DFT results

Compound	Symmetry	System	Method	Result
monoclinic SnSiO4	P2_1	-	AM05	harmonic average of the effective mass of holes over crystal directions 4.526 mₑ
rutile VO2	P42/mnm	+2.4% biaxial strain in the (001) plane, other dimensions held	GGA-PBE	nearest-neighbor distance averaged over all atoms 1.932 angstrom; minimum first-shell coordination distance d_min of O 1.932 angstrom; d_max from O to its first coordination shell 2.010 angstrom
trigonal Cd3ZnSe2Te2	P3m1	uniaxial ε_[0001] = -4.5%, ε_⊥ = 0	GGA-PBE	nearest-neighbor distance averaged over all atoms 2.638 angstrom; minimum first-shell coordination distance d_min of Zn 2.441 angstrom; d_max from Zn to its first coordination shell 2.624 angstrom
monoclinic TiSn3S8	Pm	-0.8% biaxial strain parallel to (001)	PBE+D3(BJ)	d_max from Sn to its first coordination shell 2.656 angstrom; ε_zz (z normal to the (001) plane) 0.697 %